Calculated properties

With DFT-r2SCAN, we obtain for neutral antisite chromium on the cobalt sublattice (CrCo) in Al<sub>5</sub>CoCr (P4/mmm, tetragonal) (simulation box of 28 atoms) a mean outward shift of the defect site's first shell of neighbours of 0.053 Å and a largest shift of a host atom of 0.064 Å.

With DFT (LDA), we obtain for the In<sub>2</sub>Nb<sub>5</sub>(100) surface (C2/m, monoclinic) (t<sub>film</sub> = 14.9 Å) (remark: doubtful: it includes the strain energy of another functional's geometry) a surface energy of 2.17 J/m2.

With vdW-DF2, we obtain for CoOsF6 (R-3) (remark: doubtful: it includes the strain energy of another functional's geometry) an energy of formation of -1.91 eV/atom.

Calculations on MoV (Pm-3m, cubic) with MS2 yield a calculated band gap of 0.00 eV.

With TM, we obtain for neutral antisite scandium on the arsenic sublattice (ScAs) in AsScSr (P4/nmm, tetragonal) (48-atom supercell, elemental reference states) (remark: doubtful: it includes the strain energy of another functional's geometry) a defect formation energy of 5.03 eV.

With DFT-r2SCAN, we obtain for a neutral Ge vacancy (site 1 of 3) in SnGe3Si10 (R3m) (42-atom cell) a mean outward shift of the defect site's first shell of neighbours of -0.303 Å and a largest shift of a host atom of 0.633 Å.

With DFT (LDA), we obtain for a 2D sheet of IrNiSe<sub>4</sub> (C2/m, monoclinic) (1-layer slab) (remark: doubtful: it includes the strain energy of another functional's geometry) an energy of formation of -0.04 eV/atom.

Calculations on Ce<sub>2</sub>N<sub>2</sub>Se (P-3m1, trigonal) with PET-OMat-S+D3(BJ) (machine-learned potential) yield a volume of 18.3 Å³/atom.

With r2SCAN+rVV10, we obtain for iron at the tellurium position (FeTe) in alpha-tellurium(IV) oxide (substituted fraction x = 1/16) a substitution energy of 0.42 eV.

Calculations on vanadium at the tin position in magnesium tin nitride (Pna2<sub>1</sub>, orthorhombic) (substituted fraction x = 1/8) with DFT-r2SCAN yield a lattice constant a of 5.885 Å, a lattice constant b of 6.844 Å, a lattice constant c of 5.438 Å, a mean distance from the doped site to its 4 nearest neighbours of 1.892 Å and a change in volume per atom of -1.686 %.

Calculations on chlorine at the oxygen position (ClO) in antiperovskite Ba<sub>3</sub>OSn (substituted fraction x = 1/8) with GAM (remark: doubtful) yield a net spin moment of the cell of 0.038 μB and a largest spin moment on one atom of 0.001 μB.

Calculations on the (10-10) surface of La6IrCo (R-3) (7.8 Å film) with optPBE-vdW yield a density of states within about 0.2 eV of the Fermi level of 1.346 states/eV per atom.